{"compound": "tetragonal (P42/nmc) Hf0.5Zr0.5O2 with Gd on 6.25% of the cation sites, Si on 3.12% of the cation sites and compensating vacancies on 1.56% of the O sites", "system": "stress-free, one quasi-random Zr15Hf14Gd2SiO63 cell", "method": "r2SCAN+rVV10", "volume per cation site [Å³]": 33.41}
{"compound": "HfO2:(Sc,F) in the polar Pca2₁ phase, 6.25% cation-site Sc and 3.12% anion-site F", "system": "stress-free, single Hf30Sc2O62F2 special quasirandom structure, collective polarization reversal through the Pbcm intermediate with oxygen crossing the cation planes", "method": "r2SCAN+rVV10", "volume per cation site (at the transition state) [Å³]": 32.38, "computed band gap (at the transition state) [eV]": 4.83}
{"compound": "Ga,F-codoped t-Hf0.5Zr0.5O2 (P42/nmc) with 6.25% Ga on the cation sublattice and 3.12% F on the anion sublattice", "system": "zero pressure, one Hf15Zr15Ga2O62F2 SQS", "method": "r2SCAN+rVV10", "volume per cation site [Å³]": 33.35}
{"compound": "wurtzite AlN with Ca on 12.5% of the cation sites and Ge on 12.5% of the cation sites", "system": "stress-free, one quasi-random Al36Ca6Ge6N48 cell, uniform polarization reversal through the layered hexagonal structure", "method": "r2SCAN+rVV10", "volume per cation site (at the transition state) [Å³]": 21.16, "c/a ratio (at the transition state)": 1.273, "computed band gap (at the transition state) [eV]": 2.07}
{"compound": "orthorhombic Pca2_1 ZrO2:Y (6.25% of cation sites) with compensating vacancies on 1.56% and additional uncompensated vacancies on 1.56% of the O sites", "system": "cell relaxed to zero stress, single Zr30Y2O62 SQS, lowest-energy polarization inversion path found with no imposed uniformity, 32 f.u.", "method": "r2SCAN+rVV10", "volume per cation site (at the transition state) [Å³]": 34.18, "computed band gap (at the transition state) [eV]": 1.53}
{"compound": "polar orthorhombic (Pca21) ZrO2 with Y on 6.25% of the cation sites and compensating vacancies on 1.56% of the O sites", "system": "(001) film at -3% biaxial strain, one quasi-random Zr30Y2O63 cell, uniform polarization reversal through the tetragonal structure", "method": "r2SCAN+rVV10", "volume per cation site (at the transition state) [Å³]": 32.85, "computed band gap (at the transition state) [eV]": 4.00}
{"compound": "wurtzite AlN with Gd on 16.7% of the cation sites", "system": "(0001) film at -3% biaxial strain, one quasi-random Al40Gd8N48 cell, lowest unconstrained path found for polarization reversal in 48 formula units", "method": "r2SCAN+rVV10", "remark": "4f levels left out", "volume per cation site (at the transition state) [Å³]": 22.71, "c/a ratio (at the transition state)": 1.709, "computed band gap (at the transition state) [eV]": 3.15}
{"compound": "tetragonal (P42/nmc) HfO2 with Ti on 12.5% of the cation sites", "system": "clamped to the polar phase's (001) plane at -2% biaxial strain, in its own lowest orientation, one quasi-random Hf28Ti4O64 cell", "method": "r2SCAN+rVV10", "remark": "the tetragonal cell is distorted, and is tetragonal only on average", "volume per cation site [Å³]": 32.76, "mean in-plane stress (positive if tensile) [GPa]": -4.8}
{"compound": "wurtzite AlN with 16.7% La on the cation sublattice", "system": "(0001) thin film, in-plane biaxial strain +2%, one Al40La8N48 quasirandom supercell, homogeneous ferroelectric switching along the path through the planar h-BN-like configuration", "method": "r2SCAN+rVV10", "volume per cation site (at the transition state) [Å³]": 23.10, "c/a ratio (at the transition state)": 1.471, "computed band gap (at the transition state) [eV]": 2.44}
{"compound": "Pca2₁ ZrO2", "system": "biaxial strain -1% in the (001) film plane, domain-wall-free polarization switching through the t-phase", "method": "r2SCAN+rVV10", "volume per cation site (at the transition state) [Å³]": 33.51, "computed band gap (at the transition state) [eV]": 4.74}
{"compound": "Ca-doped monoclinic Hf0.5Zr0.5O2 (P21/c) with Ca on 6.25% of cation sites and charge-compensating vacancies on 3.12% of O sites", "system": "εxx = εyy = +2% referred to the polar phase's (001) plane, this phase's own lowest-energy orientation, one SQS realization, Hf15Zr15Ca2O62", "method": "r2SCAN+rVV10", "volume per cation site [Å³]": 35.05, "mean in-plane stress (positive if tensile) [GPa]": -0.5}
{"compound": "Al-doped polar orthorhombic HfO2 (Pca2₁) with Al on 12.5% of cation sites and charge-compensating vacancies on 3.12% of O sites", "system": "(001) film, biaxial strain ε = 0%, one quasi-random cation arrangement in a Hf28Al4O62 cell", "method": "r2SCAN+rVV10", "remark": "a more distorted form of the stress-free polar phase is lower", "volume per cation site [Å³]": 32.79, "mean polar displacement of the anions from their fluorite sites [Å]": 0.200, "mean in-plane stress (positive if tensile) [GPa]": 0.1}
{"compound": "wurtzite GaN with 8.33% Sc on the cation sublattice", "system": "zero stress, one Ga44Sc4N48 SQS supercell, coherent switching path through the planar layered-hexagonal structure", "method": "r2SCAN+rVV10", "volume per cation site (at the transition state) [Å³]": 22.47, "c/a ratio (at the transition state)": 1.394, "computed band gap (at the transition state) [eV]": 1.97}
{"compound": "antipolar Pbca phase of ZrO2 with Sm substituted on 18.8% of the cation sites and 4.69% of the O sites vacant for charge compensation", "system": "zero pressure, one Zr26Sm6O61 SQS", "method": "r2SCAN+rVV10", "remark": "a more distorted form of the stress-free antipolar phase is lower", "volume per cation site [Å³]": 35.06}
{"compound": "wurtzite ZnO with 16.7% Mg on the cation sublattice", "system": "(0001) film, 0% biaxial strain, one Zn40Mg8O48 SQS, lowest-barrier unconstrained switching path found, 48 f.u.", "method": "r2SCAN+rVV10", "volume per cation site (at the transition state) [Å³]": 23.82, "c/a ratio (at the transition state)": 1.630, "computed band gap (at the transition state) [eV]": 1.62}
{"compound": "B/Lu co-substituted wurtzite AlN with cation-site fractions of 8.33% B and 8.33% Lu", "system": "zero stress, one Al40B4Lu4N48 SQS supercell, coherent switching path through the planar layered-hexagonal structure", "method": "r2SCAN+rVV10", "volume per cation site (at the transition state) [Å³]": 20.03, "c/a ratio (at the transition state)": 1.306, "computed band gap (at the transition state) [eV]": 3.09}
{"compound": "Gd,F-codoped t-Hf0.5Zr0.5O2 (P42/nmc) with 6.25% Gd on the cation sublattice and 3.12% F on the anion sublattice", "system": "zero pressure, one Hf15Zr15Gd2O62F2 SQS", "method": "r2SCAN+rVV10", "volume per cation site [Å³]": 33.80}
{"compound": "layered hexagonal (held flat) Al0.67Sc0.33N with P on 8.33% of the anion sites", "system": "zero pressure, one Al32Sc16P4N44 SQS", "method": "r2SCAN+rVV10", "volume per cation site [Å³]": 23.14, "c/a ratio": 1.274}
{"compound": "wurtzite GaN with Sc on 16.7% of the cation sites", "system": "(0001) film at +1% biaxial strain, one quasi-random Ga40Sc8N48 cell, uniform polarization reversal through the layered hexagonal structure", "method": "r2SCAN+rVV10", "volume per cation site (at the transition state) [Å³]": 22.43, "c/a ratio (at the transition state)": 1.485, "computed band gap (at the transition state) [eV]": 2.29}
{"compound": "Pca2₁ ZrO2 with Sc on 6.25% and Ta on 6.25% of the cation sites", "system": "zero stress, single Zr28Sc2Ta2O64 SQS, homogeneous polarization switching via the tetragonal phase", "method": "r2SCAN+rVV10", "volume per cation site (at the transition state) [Å³]": 33.73, "computed band gap (at the transition state) [eV]": 4.34}
{"compound": "Pca21-phase Hf0.5Zr0.5O2 doped with 3.12% La and 3.12% Ga (cation-site basis) and containing 1.56% compensating O vacancies (O-site basis)", "system": "zero pressure, one Hf15Zr15LaGaO63 SQS", "method": "r2SCAN+rVV10", "volume per cation site [Å³]": 33.59, "mean polar displacement of the anions from their fluorite sites [Å]": 0.278}
{"compound": "wurtzite Al0.67Sc0.33N doped with Ca on 6.25% of cation sites and charge-compensated by vacancies on 2.08% of the N sites", "system": "zero stress, one Al29Sc16Ca3N47 SQS supercell, coherent switching path through the planar layered-hexagonal structure", "method": "r2SCAN+rVV10", "volume per cation site (at the transition state) [Å³]": 22.86, "c/a ratio (at the transition state)": 1.283, "computed band gap (at the transition state) [eV]": 1.29}
{"compound": "Ge-doped t-ZrO2 (P42/nmc) with 3.12% cation substitution and 1.56% of O sites vacant, the vacancies left uncompensated", "system": "zero pressure, one Zr31GeO63 SQS", "method": "r2SCAN+rVV10", "volume per cation site [Å³]": 33.53}
{"compound": "antipolar orthorhombic (Pbca) HfO2 with La on 6.25% of the cation sites and compensating vacancies on 1.56% of the O sites, with the dopants filling adjacent cation planes in turn, normal to the polar phase's c axis", "system": "stress-free, Hf30La2O63 cell", "method": "r2SCAN+rVV10", "volume per cation site [Å³]": 33.49}
{"compound": "Hf0.5Zr0.5O2:Si (Pca2₁, Si on 6.25% of cation sites)", "system": "εxx = εyy = -1% referred to the polar phase's (001) plane, this phase's own lowest-energy orientation, one SQS realization, Hf15Zr15Si2O64", "method": "r2SCAN+rVV10", "volume per cation site [Å³]": 32.87, "mean in-plane stress (positive if tensile) [GPa]": -4.0}
{"compound": "wurtzite AlN with B on 16.7% of the cation sites", "system": "(0001) film at +2% biaxial strain, one quasi-random Al40B8N48 cell, lowest unconstrained path found for polarization reversal in 48 formula units", "method": "r2SCAN+rVV10", "volume per cation site (at the transition state) [Å³]": 19.87, "c/a ratio (at the transition state)": 1.573, "computed band gap (at the transition state) [eV]": 4.33}
{"compound": "tetragonal (P42/nmc) Hf0.5Zr0.5O2 with Y on 6.25% of the cation sites, Ga on 6.25% of the cation sites and compensating vacancies on 3.12% of the O sites", "system": "stress-free, one quasi-random Hf14Zr14Y2Ga2O62 cell", "method": "r2SCAN+rVV10", "volume per cation site [Å³]": 33.25}
{"compound": "antipolar Pbca phase of ZrO2 with Al substituted on 6.25% of the cation sites and 1.56% of the O sites vacant for charge compensation", "system": "εxx = εyy = +3% referred to the polar phase's (111) plane, this phase's own lowest-energy orientation, one SQS realization, Zr30Al2O63", "method": "r2SCAN+rVV10", "volume per cation site [Å³]": 34.67, "mean in-plane stress (positive if tensile) [GPa]": 8.9}
{"compound": "Mn-doped polar orthorhombic ZrO2 (Pca2₁) with Mn on 3.12% of cation sites and charge-compensating vacancies on 1.56% of O sites", "system": "fully relaxed at zero stress, one Zr31MnO63 special quasirandom structure, uniform switching path that exchanges the polar and spacer layers", "method": "r2SCAN+rVV10", "volume per cation site (at the transition state) [Å³]": 34.02, "computed band gap (at the transition state) [eV]": 2.39}
{"compound": "polar orthorhombic (Pca21) Hf0.5Zr0.5O2 with Ce on 18.8% of the cation sites", "system": "stress-free, one quasi-random Hf13Zr13Ce6O64 cell, uniform polarization reversal with oxygen crossing the cation planes, through Pbcm", "method": "r2SCAN+rVV10", "volume per cation site (at the transition state) [Å³]": 34.22, "computed band gap (at the transition state) [eV]": 2.14}
{"compound": "In-doped polar orthorhombic ZrO2 (Pca2₁) with In on 6.25% of cation sites and charge-compensating vacancies on 1.56% of O sites", "system": "(001) film, biaxial strain ε = 0%, one quasi-random cation arrangement in a Zr30In2O63 cell", "method": "r2SCAN+rVV10", "volume per cation site [Å³]": 34.05, "mean polar displacement of the anions from their fluorite sites [Å]": 0.267, "mean in-plane stress (positive if tensile) [GPa]": 0.0}
{"compound": "wurtzite Al0.75Sc0.25N with 8.33% Y on the cation sublattice", "system": "(0001) film, +1% biaxial strain, one Al32Sc12Y4N48 SQS, lowest-barrier unconstrained switching path found, 48 f.u.", "method": "r2SCAN+rVV10", "volume per cation site (at the transition state) [Å³]": 23.78, "c/a ratio (at the transition state)": 1.506, "computed band gap (at the transition state) [eV]": 3.04}